INT2 of the aqueous Br$_{2}$ oxidation of the Cd-Se bond in the Cd(OH)(H$_{2}$O)$_{2}$-SeH cluster model of CdSe, 3 further explicit waters, etchant at 1 mol/L, multistep oxidation; at this point: with the bond whole and no new group other than water on the metal after the oxidant has split; ωB97M-V/SMD//B3LYP-D4; Wiberg index of the scissile Cd–Se bond to the leaving group: 0.12; charge of the central Cd in Knizia's intrinsic atomic orbital scheme: 1.54 e; leaving-selenium IAO charge: 0.09 e